Calculated properties

Compound & Case & Theory & Remark & Infrared intensity per cell for polarization perpendicular to the surface [km/mol] \\
\hline
amorphous InGaZnO$_4$ surface with 6.9 OH groups per nm² & band of the O-H stretch of OH bonded to Ga and Mo (one mode per cell) at the reacting site before the step O-H* + O-MoO2Cl* → (O)2MoO2* + HCl (earlier: MoO2Cl2 binds at O-H and loses Cl as HCl), cell area 1.2 nm² & rev-vdW-DF2 & not checked against measurements; one small patch, and a learned potential made the glass & 15 \\